formula & space group & theory & result \\
\hline
Cr$_2$TaO$_6$ & P4$_2$/mnm & r2SCAN & highest magnetic moment on any atom 2.11 μB; saturation magnetisation μ_0M_s 0.63 T; abs((N_↑ − N_↓)/(N_↑ + N_↓)) at E$_F$ 100 % \\
NaAg2LuF8 & I422 & r2SCAN & highest magnetic moment on any atom 0.58 μB; saturation magnetisation μ_0M_s 0.00 T; energetic preference for ferromagnetism over the lowest-lying alternative ordering -6 meV per magnetic atom \\
GdAl$_3$ & R$\bar{3}$m & r2SCAN & highest magnetic moment on any atom 7.17 μB; saturation magnetisation μ_0M_s 0.00 T; abs((N_↑ − N_↓)/(N_↑ + N_↓)) at E$_F$ 0.0 %; energetic preference for ferromagnetism over the lowest-lying alternative ordering -33 meV per magnetic atom \\
molybdenum triiodide (MoI$_3$) & P6$_3$/mcm & r2SCAN+U & highest magnetic moment on any atom 2.50 μB; saturation magnetisation μ_0M_s 0.00 T; energetic preference for ferromagnetism over the lowest-lying alternative ordering -75.2 meV per magnetic atom \\